Computed values

crystal  symmetry  theory  result
Cs$_{3}$CuS$_{2}$(11-20) surface  R-3c, No. 167  r2SCAN+rVV10  valence band maximum below the vacuum level 2.25 eV
K2PtIn  R3m  r2SCAN  ρ 3.84 g/cm^3; energy relative to competing phases 45 meV atom⁻¹; E$_{coh}$ 2.73 eV per atom; DOS at E$_{F}$ 0.51 per eV per atom